At the DFT-r2SCAN level, a Ga atom (bonded to 4 O; 3.40 Å from the defect) at interstitial H (charge +1; as a hydroxyl; nearest metals Ga at 2.5 Å, Zn at 2.5 Å, Ga at 2.7 Å, Ga at 3.4 Å and In at 3.4 Å) in InGaZnO4 quenched into the amorphous state at 270 K ps⁻¹ (remark: not checked against measurements; a learned potential made the glass; without the cell's charged background, about 0.2 eV higher per unit of positive charge; with the core hole its sign may differ) shows an initial-state gallium 1s core-electron binding energy minus its mean value in the film without defects of 0.17 eV and an initial-state Ga 1s core-level shift (CLS) from the same atom's binding energy in the pristine structure of 0.10 eV.
At the r2SCAN on r2SCAN+rVV10 geometries level, a surface Mo atom (bonded to H, O and 10 Mo; 1.1 Å below the adsorbate-free surface's top heavy atom) beside intact adsorbed SiH3(NiPr2) on p(2×1)-O/Mo(110) (0.5 ML, threefold hollow) (adsorption density 0.89 nm⁻²) (remark: at best metastable, as a reacted form is lower) shows a Mo Bader charge (ground state) of 0.43 e and a final-state partial charge on Mo from Bader analysis, including the charge of the core hole of -0.01 e.
According to transition-state theory on r2SCAN+rVV10, the reaction Hf(NMe2)4 → C8H23HfN4* + H* (by C-H scission; Hf(NMe2)4 = tetrakis(dimethylamido)hafnium) at a full inhibitor layer of C6H6 (bound by C6H6 → C6H6*; 2.5 per nm²), less one molecule per cell, on bare Ru(0001) surface (surface cell area 1.57 nm², p = 10 Pa) (remark: not checked against measurements; an unconfirmed saddle; no path to this product was searched; the inhibitors move aside, over an unknown barrier; with estimated vibrations) has a log10 of the back-reaction rate constant in s⁻¹ at 250 °C of 0.5.
According to harmonic transition-state theory on RPBE//rev-vdW-DF2, *SiClCH3 → *CH3 + *SiCl on the Si-terminated (110) facet of Mo3Si has a decadic logarithm of the forward rate coefficient in s⁻¹ at 200 °C of -0.7, a decadic logarithm of the forward rate coefficient in s⁻¹ at 300 °C of 1.6, a decadic logarithm of the forward rate coefficient in s⁻¹ at 400 °C of 3.2 and a log10 of the reverse rate constant in s⁻¹ at 300 °C, per site at unit coverages of 1.5.
At the DFT-PBEsol level, half-Heusler MgNiBi (geometry optimized at the r²SCAN level) shows a G/A (ballistic) across (001) of 0.654 ×10¹⁵ S/m², a G/A (ballistic) across (110) of 0.646 ×10¹⁵ S/m² and a G/A (ballistic) across (111) of 0.670 ×10¹⁵ S/m².
According to LAK, La_Zr in an amorphous-ZrO2 stack between TiN(001) electrodes carrying 5.2×10¹⁴ additional O per cm² (in a-ZrO2, 8.9 Å from the outermost atomic plane of the electrode at interface 1, coordinated by 6 O, 8.6×10¹³ cm⁻²) (remark: one site in one model; the charge is unsure) has a charge state at the electrode Fermi level of -1 e.
According to r2SCAN + T-matrix and Boltzmann transport, Na(Si) in β-silicon nitride (P63/m) (defect charge -3, conc. 1E20 cm-3, w/o free-carrier scattering, directional avg.) (remark: this method missed its lab check on dopants that give free carriers; the defect's scattering is probably a little low; this method makes the pure crystal's conductivity far too high) has a lattice contribution to the thermal conductivity at 200 K of 89.2 W/(m K), a lattice contribution to the thermal conductivity at 400 K of 53.1 W/(m K) and a lattice contribution to the thermal conductivity at 600 K of 39.8 W/(m K).
At the r2SCAN+rVV10//rev-vdW-DF2 level, the reaction cyclo[CH(O)CHCHCHCH]* → cyclo[CCHCH(O)CHCH]* + H* on Ir(211) (remark: the same calculation in rev-vdW-DF2 missed its lab check) shows a barrier height from the adsorbed reactant to the transition state of 1.02 eV.
According to rev-vdW-DF2, bilayer α-In2Se3 (tetrahedral sides facing each other) sliding from AcBbA BcCaB to AcBbA CaAbC stacking (site order: bottom to top, uppercase = anion) (remark: not checked against measurements; a layer's own planes slip at some shifts, so it may keep its form only by symmetry) has an a (fixed at the monolayer value) of 4.057 angstrom, a change in the electrostatic potential jump, upper minus lower vacuum of 21.1 mV and a half the magnitude of the change in 2D out-of-plane polarization on switching of 0.093 pC/m.
At the DFT-r2SCAN level, C on Si's site next to interstitial O in diamond cubic Si (Fd-3m) (charge 0, Cs symmetry, atom: the defect's O, with 2 Si as neighbours) shows a highest local vibrational mode (LVM) frequency with only this atom allowed to move of 1010 cm^-1, an Einstein wavenumber along the intermediate principal axis (all other atoms fixed) of 238 cm^-1 and a lowest principal Einstein frequency of the atom with the rest of the lattice held fixed of 159 cm^-1.
According to DFT-HSE06, an adatom of Se on free-standing monolayer SnSe (puckered) (remark: not checked against measurements) has a charge-neutral formation energy relative to the elemental solid of Se of 0.38 eV, a ΔEf, neutral charge state, Sn-rich conditions of 1.17 eV and a ΔEf, neutral charge state, Se-rich conditions of 0.38 eV.
According to rev-vdW-DF2, an adlayer of CH2CHCH2 on Co/Si-terminated CoSi(100) (1.17 nm² cell) has a φ (coverage 3.4 nm⁻²) of 4.07 eV, an adsorbate Bader charge, averaged over the adlayer, at 3.4 adsorbates/nm² of -0.75 e, a φ (coverage 4.3 nm⁻²) of 4.04 eV, an adsorbate Bader charge, averaged over the adlayer, at 4.3 adsorbates/nm² of -0.75 e, a φ (coverage 5.1 nm⁻²) of 4.08 eV and an adsorbate Bader charge, averaged over the adlayer, at 5.1 adsorbates/nm² of -0.76 e.
According to rev-vdW-DF2, the band of the Ge-H stretch of GeH bonded to two Ge (one mode per cell) at the reacting site after the step GeH3* → GeH* + H2(g) (at the two atoms of one dimer (Ge-GeH3 and Ge-H)) on H/Ge(001)-(2×1) (fully covered apart from the reacting sites) (2.6 nm² surface cell) (remark: not checked against measurements; the product may have lower forms) has an infrared intensity per cell for polarization perpendicular to the surface of 12 km/mol.
According to DFT-PBEsol, Sn-doped anatase TiO2 (4 Sn replacing Ti per 8 f.u.) (single SQS, zero stress, space group P2221) (remark: not checked against measurements) has a wavenumber of the lowest-lying optic mode at the Brillouin-zone centre (24-atom cell, no LO–TO splitting) of 37 cm^-1 and a frequency of the highest zone-center optical mode (24 atoms per cell, no LO/TO splitting) of 793 cm^-1.
At the RPBE on r2SCAN+rVV10 geometries level, lone potassium adatom on suspended monolayer graphene with a carbon monovacancy (remark: not checked against measurements) shows a through-plane migration barrier across the sheet from the landing site of 8.76 eV.
According to rev-vdW-DF2, the elementary step Si2Cl6* → SiCl2SiCl3* + Cl* at the Ni/Si-terminated (111) surface of NiSi (remark: not checked against measurements) has a reaction energy at infinite separation of the adsorbed species of -1.60 eV.
According to rev-vdW-DF2, the elementary step cyclo[CH(SiCl)CHCHCHCH]_ads → Cp_ads + SiCl_ads at the cobalt/silicon-terminated CoSi2(110) surface (remark: not checked against measurements) has a reaction energy at infinite separation of the adsorbed species of -0.34 eV.
At the PBE0-D3(BJ)/SMD//B3LYP-D4 level, the aqueous cleavage of the Ge-Si bond of GeH(GeH3)2-SiH3 (a cluster model of SiGe) by water (3 further explicit waters, in pure water, an alternative to the lowest path found, direct path with no adduct) (remark: this method missed its lab check; ωB97M-V's barriers for Ge and SiGe are far above those from measured etch rates) shows a Gibbs free energy barrier at 25 °C (largest rise from the reactants or any preceding minimum) of 197.6 kJ mol⁻¹.
At the RPBE//r2SCAN+rVV10 level, the reaction F(g) → F(surface) on initially bare GaN(10-10), after adsorbing 6.1 F per nm² (0.99 nm² cell) (remark: not checked against measurements; a rebuilt layer, which a real surface needn't reach) shows a mean differential reaction energy over the range from zero to this coverage of -3.89 eV.
At the r2SCAN+rVV10 level, acetone adsorbed on bare Cu(111) surface (surface cell area 0.88 nm²) shows an energy change on adsorption of the intact molecule (negative if bound) of -0.62 eV.
According to HSE06-D3(BJ)//r2SCAN+rVV10, the reaction GeH4 → GeH3* + H* (with the H going to the surface's O, opening one of the surface's Si-O bonds) on amorphous SiO2 film surface with an areal OH density of 4.1/nm² (surface cell area 1.45 nm²) (remark: r2SCAN+rVV10 missed its lab check on barriers; one patch of a glass that a learned potential made; the reference surface relaxed to a lower form; the slab has a lower form) has a ΔE‡ (from the adsorbed state) of 2.39 eV and an ETS − E(separated reactants) of 1.98 eV.
According to RPBE, the Σ33 (441)[1-10] symmetric tilt grain boundary in rock-salt TiN (remark: not checked against measurements) has an ideal work of separation of 2.92 J/m².
According to DFT-r2SCAN, an O atom (bonded to 3 In; 2.28 Å from the defect) at interstitial H (charge -1; as H on metal; nearest metals Zn at 1.7 Å, Zn at 1.7 Å, In at 2.7 Å, In at 3.0 Å and Zn at 3.0 Å) in amorphous oxide of In and Zn in the atomic ratio 1:5 (remark: such values missed their lab check; a learned potential made the glass; usually not the lowest form at this charge) has a ¹⁷O quadrupolar coupling constant C_Q of 4.39 MHz and an asymmetry ηQ of the quadrupole coupling tensor of 0.39.
According to harmonic transition-state theory on RPBE//rev-vdW-DF2, the reaction Cu(iPr-amd)* → Cu(CH3CH(CH2)NC(CH3)NCH(CH3)CH3)* + H* on Al-terminated θ-CuAl2(001) precovered with 3.8 CH3 per nm² (1.83 nm² cell, iPr-amd: N,N'-diisopropylacetamidinate) (remark: the surface itself rearranges; the layer rearranges into a lower form than its reference; the search may have missed a lower arrangement of the layer; may be too fast, as any rise to the separated fragments isn't counted) has a decadic logarithm of the forward rate coefficient in s⁻¹ at 200 °C of -4.6, a decadic logarithm of the forward rate coefficient in s⁻¹ at 300 °C of -1.7 and a decadic logarithm of the forward rate coefficient in s⁻¹ at 400 °C of 0.4.
According to r2SCAN with HSE06 band edges, Re on Mg's site in MgO (Fm-3m) has a zero-phonon transition energy for hole capture by the q = +1 defect of 3.61 eV, an E_rel (h⁺ capture at q = +1) of 1.21 eV, an average phonon energy ⟨ħω⟩ for hole trapping at a defect of charge +1 of 78 meV, a S (Huang–Rhys, lower bound) for h⁺ capture at q = +1 of 15.4, a classical hole capture barrier from the configuration coordinate diagram (initial charge +1) of 1.19 eV and an emission linewidth at 300 K for hole capture by the +1 charge state of 0.76 eV.
At the ωB97M-V//r2SCAN+rVV10 level, SiMe3(NHSiMe3) adsorbed on Si0.5Ge0.5(100)-(2×1), with one H on each dimer atom (not dissociated, surface concentration 0.82E14 cm-2) (remark: not checked against measurements; one random arrangement of the alloy) shows an adsorption energy, defined as E(adsorbate/surface) − E(surface) − E(free adsorbate) of -0.61 eV.
According to r2SCAN+rVV10//rev-vdW-DF2, the reaction Sc(Cp)* → Sc* + (Cp)* on Al/Sc-terminated Al3Sc(111) (remark: the same calculation in rev-vdW-DF2 missed its lab check; a much lower path may exist; DFT didn't follow the whole path) has a barrier height from the adsorbed reactant to the transition state of 2.22 eV.
At the CCSD(T)//PBE0-D3(BJ) level, the gas-phase reaction BMe2(NHEt) → BMe2(NH2) + C2H4 (remark: not checked against measurements) shows an enthalpy of activation at 298 K (one step) of 355.6 kJ mol⁻¹.
At the r2SCAN+rVV10 level, the reaction Ga* + 2 Zn(CH3)2(g) → [2 Zn in Ga's place, with 1 CH3 adsorbed]* + Ga(CH3)3(g) at a top Ga atom (originally bonded to 3 O) on bare β-Ga2O3(010) (1.37 nm² cell) (remark: not checked against measurements; the surface is metastable, as it has a lower form) shows a ΔE_rxn of the conversion of -2.77 eV.
At the DD-PBE0 on HSE06 geometries level, Sb(Al) in alpha-alumina (charge -1, spin 1/2, about C3 symmetry, nucleus: Al with 6 O at 1.80 to 1.99 Å, 3.94 Å from the atom with the most spin, mean of 3 alike) shows a ²⁷Al nuclear quadrupole coupling constant (NQCC) of -5.35 MHz and a spin-up minus spin-down electron count in the atom's Voronoi cell of 0.001 electrons.
According to RPBE + transition-state theory with r2SCAN vibrations, CuAl (C2/m) (0.2 at.% excess Cu, monoclinic angle β = 125°) (remark: the same calculation in r2SCAN missed its lab check on diffusion in compounds; leaves out a mechanism that could be faster; a lower path may exist) has an activation energy for net-transport (non-tracer) diffusion of Cu along the c axis at 300 °C of 1.63 eV, a base-10 logarithm of the net-transport diffusion coefficient of copper along [001], as distinct from its tracer value, in cm²/s at 100 °C of -22.4, a base-10 logarithm of the net-transport diffusion coefficient of copper along [001], as distinct from its tracer value, in cm²/s at 300 °C of -14.7 and a base-10 logarithm of the net-transport diffusion coefficient of copper along [001], as distinct from its tracer value, in cm²/s at 400 °C of -12.6.
According to HSE06 on r2SCAN geometries, an O atom (bonded to 1 In and 3 Zn; 3.16 Å from the defect) at an O vacancy (charge 0; the missing O was bonded to 1 In and 3 Zn; nearest metals Zn at 1.8 Å, Zn at 1.8 Å, Zn at 1.8 Å, In at 2.2 Å and Zn at 3.1 Å) in amorphous oxide of In and Zn in the atomic ratio 1:3 (remark: such values missed their lab check; a learned potential made the glass; includes a lasting rearrangement of the glass; the sign means little, as η is near 1) has a ¹⁷O quadrupolar coupling constant C_Q of 1.32 MHz.